Calculated properties

* W(110) (clean surface), reaction [Cl]* + Hf(NMe2)4 → NMe2* + [Cl]Hf(NMe2)3 (Hf(NMe2)4 = tetrakis(dimethylamido)hafnium) at a full inhibitor layer of trichloro(propyl)silane (bound by Si(nPr)Cl3 → SiC3H7* + 3 Cl*; 1.3 per nm²), 1.48 nm² supercell, gas pressure 10 Pa: transition-state theory on optB88-vdW//r2SCAN+rVV10 (remark: not checked against measurements; from a constrained structure, not a true saddle; with estimated vibrations) log10 of the net rate per site in s⁻¹, ignoring competing reactions (150 °C) 4.0, log10 of the net rate per site in s⁻¹, ignoring competing reactions (250 °C) 2.4, log10 of the net rate per site in s⁻¹, ignoring competing reactions (350 °C) 1.0
* chd adsorbed on Si-terminated hexagonal MoSi2(10-11), chd: 1,3-cyclohexadiene: optB88-vdW//rev-vdW-DF2 (remark: the same calculation in rev-vdW-DF2 missed its lab check) adsorption energy (negative if bound) -1.46 eV, formation energy (against CH4(g) and H2(g)) 5.04 eV
* gaseous BiF⁺, doublet, cation of: bismuth monofluoride: ωB97X-D3(BJ) Bi-F distance 1.946 Å
* gas-phase dissociative electron attachment e⁻ + Sn(OtBu) → Sn + OtBu⁻: B2GP-PLYP-D3(BJ)//ωB97X-D3(BJ) (remark: not checked against measurements; an atom's spin-orbit lowering may be too small) thermochemical threshold energy at 0 K 1.52 eV
* [Co(C4H4NO2)(H2O)5]+ in aqueous media, octahedral, quartet, ligand bound by 1 amide N; ligand, in any protonation state: succinimidate: ωB97M-V/SMD//B3LYP-D4 with no outer waters HOMO energy -9.913 eV, LUMO energy (may be a diffuse state) 0.513 eV, continuum solvation energy -328.7 kJ/mol, dipole moment (about the center of mass) 10.83 D
* amorphous Ta2O5 with 4.7 OH per nm², reaction Ru(PhEt)(Et-chd) → RuC8H12* + C8H10* (Ru(PhEt)(Et-chd) = (1-ethyl-1,4-cyclohexadiene)(ethylbenzene)ruthenium), 1.27 nm² cell: r2SCAN+rVV10 (remark: crowded by its periodic images; one patch of a glass that a learned potential made; the saddle may be that of another motion; the slab has a lower form) Ru-C distance at the transition state (a bond that the reaction breaks) 3.17 Å, lower bound on the transition state's imaginary frequency 53 cm-1
* SiGe (F-43m) with N on 3.7% of the Ge sites (8.7×10²⁰ cm⁻³), ordered alloy, periodic array of neutral dopants, at the undoped r2SCAN lattice, site symmetry 3m, no spin-orbit coupling: LAK on r2SCAN geometries (remark: not checked against measurements; another form is close in energy, and other methods may prefer it) magnetic moment per dopant 1 μB, magnetic moment on N 0.07 μB, magnetic moment on N's neighbors 0.27 μB
* a-TiO2, over 5 supercells of 108 atoms each: PBE0-D3(BJ) on r2SCAN+rVV10 geometries (remark: a learned potential made the glass) computed median gap at Γ with tail states 4.96 eV
* a-In–Ga–Zn–O with cation ratio In:Ga:Zn = 3:1:2, Zn atom (bonded to 4 O; 3.81 Å from the defect) at an O vacancy (charge 0; the missing O was bonded to 1 In, 2 Ga and 1 Zn; nearest metals In at 1.7 Å, Ga at 2.0 Å, Zn at 2.1 Å, Ga at 2.2 Å and In at 3.7 Å): LAK on r2SCAN geometries (remark: such values missed their lab check; a learned potential made the glass; it may ionize in a larger cell) quadrupole coupling C_Q of ⁶⁷Zn 11.3 MHz
* three-Ga-backed N dangling-bond trap near SiO2 on polar-face Al0.25Ga0.75N, interface 2 (SiO2 on N-polar Al0.25Ga0.75N(000-1)), 1.1 Å into the Al0.25Ga0.75N: hybrid DFT (HSE06) (remark: one site in one model; shallow levels aren't counted) stable charge with the Fermi level at the VBM of Al0.25Ga0.75N 0.00 e, stable charge with the Fermi level at the CBM of Al0.25Ga0.75N -1 e
* a-In–Ga–Zn–O with cation ratio In:Ga:Zn = 1:1:2, O atom (bonded to 2 In and 2 Zn; 3.68 Å from the defect) at interstitial H (charge +1; as a hydroxyl; nearest metals Zn at 2.3 Å, In at 2.6 Å, In at 2.8 Å, Ga at 2.8 Å and Zn at 3.3 Å): DFT (r2SCAN) (remark: not checked against measurements; a learned potential made the glass; without the cell's charged background, about 0.2 eV higher per unit of positive charge; with the core hole its sign may differ) initial-state O 1s binding-energy shift (relative to its element's mean in the defect-free film) 0.28 eV, initial-state O 1s binding-energy shift (relative to the same atom without the defect) 0.04 eV
* step in which adsorbed CCHCHCHCHO and adsorbed O react to give adsorbed CCHCHCHCO and adsorbed OH on Ni(111): optB88-vdW//rev-vdW-DF2 (remark: not checked against measurements) reaction energy (each species adsorbed separately) -0.02 eV
* neutral loss of TaHF3 from rearranged gaseous TaH2F3⁺ yielding H⁺: ωB97M-V//ωB97X-D3(BJ) (remark: not checked against measurements) dissociation energy at 0 K 7.23 eV
* adsorbed PCl3 on clean Pnma NiSi(010), with b the shortest cell edge, coverage 0.89 × 10¹⁴ cm⁻², molecular state: r2SCAN+rVV10 (remark: not checked against measurements; the thin slab distorts; the surface is metastable, as it has a lower form; at best metastable, as a reacted form is lower in r2SCAN+rVV10) adsorption energy (negative if bound) -2.41 eV
* bilayer of WSSe (Se-W-S from the bottom) on MoSe2 midway between AbA BaB and AbA CbC stacking, stacking listed bottom to top, anions in uppercase, layers strained to a common in-plane lattice constant: rev-vdW-DF2 (remark: not checked against measurements) electrostatic potential step (vacuum above minus below) -677.3 mV
* 3-atom Co cluster on Ru(0001), with a full layer of H in fcc hollows, lowest-energy motif found, surface reactions not excluded: RPBE (remark: the same calculation in r2SCAN+rVV10 missed its lab check; it reacts with the surface, and a lower structure may well be missing) binding energy per atom against isolated adatoms (positive if bound) 0.83 eV, energy per atom relative to the bulk metal 1.00 eV, binding energy per atom against free atoms (positive if bound) 3.35 eV
* gaseous Sn(NEtMe)2, name: bis(ethylmethylamido)tin: binary-encounter-Bethe (BEB) theory on Hartree-Fock orbitals with an ωB97M-V threshold (remark: not checked against measurements) total electron-impact ionization cross section at 8 eV 0.129 Å², total electron-impact ionization cross section at 10 eV 0.867 Å², total electron-impact ionization cross section at 12 eV 1.99 Å², total electron-impact ionization cross section at 15 eV 4.21 Å², total electron-impact ionization cross section at 20 eV 9.55 Å², total electron-impact ionization cross section at 30 eV 17.4 Å²
* 4H-SiC with SiO2 films on its polar faces (model 3), Si atom (bonded to 4 C at 1.83 to 1.89 Å; 1.8 Å from the defect's centre; 1.4 Å into the 4H-SiC from the interface at the C face (000-1) of 4H-SiC) at a C dangling bond (backed by three Si) (charge 0; spin moment 1 μB; 1.0 Å into the 4H-SiC from the interface at the C face (000-1) of 4H-SiC) in a stack: HSE06 ΔSCF (remark: atoms' shifts narrowly missed their lab check; one small model of the interface; the mean of any spin-split line; the frozen core made Si's shifts 12% too large in test molecules) core-level Si 2p binding-energy shift (relative to the same atom without the defect) -0.04 eV
* h-BN-like Al0.67Sc0.33N with 6.25% Ge and 2.08% compensating vacancies on the cation sublattice, constrained to be planar, zero stress, one Al28Sc16Ge3N48 special quasirandom structure (SQS): DFT (LDA) (remark: not checked against measurements) lattice constant a 3.415 Å, lattice constant c 4.243 Å
* ligand-exchange intermediate for Rh(CH2CHCH2)3(g) + AlH3(g) → RhH(CH2CHCH2)2(g) + AlH2(CH2CHCH2)(g), singlet state, old and new bonds both present: PW6B95-D3(BJ)//ωB97X-D3(BJ) (remark: not checked against measurements) enthalpy at 298 K relative to the separated reactants -107.3 kJ/mol
* the aqueous reaction HF + Ge(OH)(GeH3)2(SiH3) → GeF(OH)(GeH3)2 + SiH4, undissociated molecules at 1 mol/L in pure water, no explicit solvent: r2SCAN-D4/SMD//B3LYP-D4 (remark: checked against only a few measurements; the continuum hydrates HF too weakly) Gibbs energy of reaction at 25 °C -59.3 kJ/mol
* ZrO2:Sc,V (3.12 and 3.12 cat%, respectively) in the monoclinic P21/c phase, zero stress, one Zr30ScVO64 special quasirandom structure (SQS): r2SCAN+rVV10 mean static permittivity (at fixed strain) 20.9, lowest principal static permittivity (at fixed strain) 16.6, middle principal static permittivity (at fixed strain) 22.0, highest principal static permittivity (at fixed strain) 24.0
* the aqueous equilibrium [Fe(H2O)6]³⁺ + C10H12N2O8⁴⁻ ⇌ [Fe(C10H12N2O8)(H2O)]⁻ + 5 H2O, ligand, in any protonation state: ethylenediaminetetraacetate: LC-ωPBE-D3(BJ)/SMD//B3LYP-D4 with no outer waters (remark: the same calculation in ωB97M-V/SMD missed its lab check; the method's mean absolute error on like measurements is 8.8 log units; a ligand is largely a radical, so the oxidation state is only formal) log10 of the binding constant at 25 °C 74.9
* alpha-quartz SiO2 (P3221), Pb incorporated on the Si sublattice (Pb_Si), charge +1, spin 1/2, about C1 symmetry, nucleus: O with 2 Si at 1.59 to 1.64 Å, 2.49 Å from the atom with the most spin: r2SCAN on HSE06 geometries (remark: HSE06, which gave the structure, may spread the hole too far) quadrupole coupling eQVzz/h of ¹⁷O -4.50 MHz, net spin on the atom (in its Voronoi cell) 0.101 electrons
* gaseous SbFCl⁻, singlet, anion of: chlorofluoroantimony: ωB97X-D3(BJ) (remark: a ground state's spin is unsure) zero-point energy 0.060 eV
* aqueous equilibrium [In(C2O4)2(H2O)2]⁻ + C2O4²⁻ ⇌ [In(C2O4)3]³⁻ + 2 H2O, ligand, in any protonation state: oxalate: r2SCAN-D4/SMD//B3LYP-D4 with no outer waters (remark: the same calculation in ωB97M-V/SMD missed its lab check; the method's mean absolute error on like measurements is 8.8 log units) log10 of the binding constant at 25 °C 13.0
* Rh self-diffusion along the coincidence interface of Rh(111) with β-Si3N4(0001), 25:3 coincidence cell, rotation angle 30°, Si3N4 strained by 2% and 2%: RPBE (remark: the same calculation in r2SCAN missed its lab check; an idealized interface) formation energy of the Rh vacancy 0.61 eV, formation energy of the Rh self-interstitial 1.27 eV
* Si3Ge (space group P-4m2) in which Al replaces 6.25% of the Ge atoms (7.5×10²⁰ cm⁻³), atomically ordered alloy, neutral dopants on a regular lattice, r2SCAN cell of the dopant-free crystal, SOC off: DFT (r2SCAN) (remark: not checked against measurements) energy of the conduction valley at 0.33 of the way from Γ to Z relative to the band edge (undoped host) 0.189 eV, change on doping in the energy of the conduction valley at 0.33 of the way from Γ to Z relative to the band edge -0.024 eV
* dissociation of adsorbed CH3OH into adsorbed CH3O and H on F-precovered Ir(111) (13.6 F atoms per nm²), periodic surface cell of 1.03 square nanometres: harmonic transition-state theory on rev-vdW-DF2 (remark: this method missed its lab check on clean surfaces' barriers) log10 of the forward rate constant in s⁻¹ (200 °C) -2.6, log10 of the forward rate constant in s⁻¹ (300 °C) 0.3, log10 of the forward rate constant in s⁻¹ (400 °C) 2.3, log10 of the backward rate constant in s⁻¹ (300 °C, per site at unit coverages) 9.0
* the reaction cyclo[CH(SiI3)CHCHCHCH]* → cyclo[CH(SiI2)CHCHCHCH]* + I* on Si-terminated CoSi2(111): RPBE//rev-vdW-DF2 energy of the transition state relative to the gas-phase reactant 1.18 eV
* non-crystalline In-Zn oxide of metal composition In:Zn = 1:2, O atom (bonded to 3 Zn; 3.33 Å from the defect) at an O vacancy holding one H (charge +1; as H on metal; the missing O was bonded to 3 In and 1 Zn; nearest metals Zn at 2.1 Å, In at 2.1 Å, In at 2.6 Å, In at 3.1 Å and In at 3.2 Å): DFT (r2SCAN) (remark: not checked against measurements; a learned potential made the glass; without the cell's charged background, about 0.2 eV higher per unit of positive charge; with the core hole its sign may differ) initial-state O 1s binding-energy shift (relative to its element's mean in the defect-free film) -0.51 eV, initial-state O 1s binding-energy shift (relative to the same atom without the defect) 0.08 eV
* disordered RuO2 on Ru(0001) with an OH density of 3.8 nm⁻² (ruthenium native-oxide model), tricarbonyl(trimethylenemethane)ruthenium adsorbed on a full inhibitor layer of aniline (bound by aniline + OH* → C6H6N* + H2O; 3.8 per nm²), 1.57 nm² periodic slab model: r2SCAN+rVV10 (remark: one patch of a glass that a learned potential made) shortest distance from the molecule's C to an inhibitor's H 2.68 Å, height of the precursor's Ru above the undisturbed layer's top heavy atom 1.3 Å, net Bader charge of the adsorbed molecule -0.03 e